Simulation summary

Compound, Symmetry, System, experiment, Method, Remark, Result
B1 RbCl, -, pressure: 0.5 GPa, RbCl (Fm-3m) at ambient pressure: band gap = 8.3 eV, GW (G0W0 from PBE), -, calculated minimum direct energy gap 7.900 eV
trigonal ordered SnS1.25Se0.75, "P3m1, no. 156", -, -, PBE+D3(BJ), -, volume 23.7 Å3/atom
Na3Sb, P63/mmc, on the lattice of Na3As, -, DFT (LDA), -, C33 88.25 GPa; C44 11.93 GPa; polycrystalline Poisson's ratio ν (Hill average) 0.296; polycrystalline P-wave velocity 4.559 km s⁻¹; S-wave velocity of the polycrystalline material 2.456 km s⁻¹; Debye characteristic temperature from elastic data 285.3 K
tetragonal Mn2Co3Ni3, "P-4m2, no. 115", -, -, PET-OMat-S (machine-learned potential), without LO-TO splitting, highest Γ-point phonon frequency 281 cm^-1
monoclinic ordered W0.875Mo0.125, "C2/m, no. 12", +1.6% [010] uniaxial strain, -, EAM (force field), -, elastic strain energy 4.929 meV atom⁻¹; tension-positive uniaxial stress 6.241 GPa
trigonal V2Te3, "P-31c, no. 163", -, -, DFT (r2SCAN), -, calculated VBM–CBM gap 0.00 eV
rhombohedral LaSb5O12, "R-3m, no. 166", "biaxial ε∥ = +1.2%, (0001) plane", -, HSEsol, -, calculated VBM–CBM gap 4.32 eV
WVS2Se2, P3m1, +2% biaxial strain in the (0001) plane, -, PBE+D3(BJ), -, magnetic moment per atom 0.14 μB per atom
tetragonal Ti2Fe4SnC, "P4/mmm, no. 123", "(100) plane strained biaxially by -3.6%, remaining dimensions unchanged", -, PET-OMat-S (machine-learned potential), -, elastic strain energy 48.37 meV atom⁻¹; mean biaxial stress (tension positive) -20.02 GPa
rhombohedral TiSn3S8, "R-3m, no. 166", -, -, DFT-PBEsol, -, hole effective mass (harmonic mean over directions) 0.958 m₀
t-Te, -, "biaxial ε∥ = -2.4%, (0001) plane", -, PBE+D3, -, softest optical mode frequency at q = 0 (negative if unstable) 81.51 cm^-1
In2AlBi3, P3m1, -, -, DFT-PBEsol, doubtful, density of states within about 0.2 eV of the Fermi energy 0.065 states/eV per atom
CsCl-type IrAl, -, -, -, BLYP, doubtful, density of states within about 0.2 eV of the Fermi energy 0.248 states/eV per atom
o-HfO2, "Pca2_1, no. 29", +0.8% [010] uniaxial strain, -, rev-vdW-DF2, -, average electron effective mass 2.01 m₀
Ag2TaNbO6, R3, +4.5% biaxial strain in the (0001) plane, -, DFT-PBEsol, -, length of lattice vector a 5.726 Å; cell length c 13.19 Å; ρ_calc 7.792 g/cm3; average nearest-neighbour interatomic distance 2.052 Å; d_min(Nb–first shell) 1.925 Å; largest Nb–ligand distance in the first coordination shell 2.103 Å
hexagonal WPI, "P-6m2, no. 187", -, -, PBE+D3(BJ), -, volume 19.5 Å3/atom